Q: What does HSE06 ΔSCF on r2SCAN geometries give for the metal atom (of those within 4 Å) whose 1s level changes most at an O vacancy (charge +2) in amorphous In-Ga-Zn oxide (In:Ga:Zn = 2:1:2) (remark: not checked against measurements; a learned potential made the glass; without the cell's charged background, about 0.2 eV higher per unit of positive charge; some sites include a lasting rearrangement of the glass)?
A: The lowest shift in Zn 2p core-electron binding energy (ΔCEBE) among 5 zinc sites, measured from the zinc mean in the defect-free film is -0.96 eV and the Zn 2p BE shift vs. the defect-free film's Zn mean (highest of 5 sites occupied by Zn) is 0.52 eV.

Q: What does scalar-relativistic r2SCAN give for a single gas-phase pair of neutral Sb and Ta atoms (energetically lowest electronic state obtained)?
A: The highest occupied molecular orbital energy at a separation of 0.9 Å is -5.33 eV, the highest occupied molecular orbital energy at a separation of 1 Å is -4.74 eV, the highest occupied molecular orbital energy at a separation of 1.1 Å is -4.94 eV, the highest occupied molecular orbital energy at a separation of 1.2 Å is -4.47 eV, the highest occupied molecular orbital energy at a separation of 1.3 Å is -4.37 eV and the highest occupied molecular orbital energy at a separation of 1.4 Å is -4.35 eV.